Simulation summary

Within DFT-r2SCAN, Ba$_{6}$Au$_{3}$As$_{2}$P [Immm] (remark: doubtful) is found to have an electron effective mass of 0.17 electron masses.
Within DFT (LDA), $\mathrm{V_{Si}}^{×}$ in NpNi$_{2}$Si$_{2}$ [I4/mmm] (40 atoms/cell) is found to have a density of states within about 0.4 eV of the Fermi level of 1.754 states/eV per atom, a spin polarisation near the Fermi level of 1.52 %, a net spin moment of the cell of 0.259 μB and a largest spin moment on one atom of 3.176 μB.